According to r2SCAN meta-GGA, the tetragonal Ga4Si3O12 (110) surface in I-42d has a surface energy of 1.60 J/m2.
At the r2SCAN meta-GGA level, the hexagonal Nb2TaNa3O6 (0001) surface in P-6m2 (remark: may be polar) shows a surface energy of 1.08 J/m2.
At the r2SCAN meta-GGA level, the tetragonal Ga3Rh (111) surface in P42/mnm shows a surface energy of 0.91 J/m2.
According to r2SCAN meta-GGA, the (310) surface of PaFeSb in F-43m has a surface energy of 1.00 J/m2.
According to r2SCAN meta-GGA, the monoclinic Re2WCa2O12 (111) surface in C2/c has a surface energy of 0.39 J/m2.
According to r2SCAN meta-GGA, the tetragonal Be2GeSiN4 (001) surface in I-42m has a surface energy of 2.73 J/m2.
At the r2SCAN meta-GGA level, the tetragonal Co2B (321) surface in I4/mcm shows a surface energy of 2.79 J/m2.
At the r2SCAN meta-GGA level, the monoclinic Pt5AsSe3 (10-3) surface in Pc shows a surface energy of 0.81 J/m2.
According to r2SCAN meta-GGA, the chalcopyrite CuBTe2 (110) surface has a surface energy of 0.34 J/m2.
At the r2SCAN meta-GGA level, the (411) surface of Mg2ZnGa in I4/mcm shows a surface energy of 0.76 J/m2.
At the r2SCAN meta-GGA level, the (110) surface of CaGa2O4 in Pna21 (remark: may be polar) shows a surface energy of 1.32 J/m2.
According to r2SCAN meta-GGA, the (001) surface of Na2HfO3 in C2/m has a surface energy of 1.06 J/m2.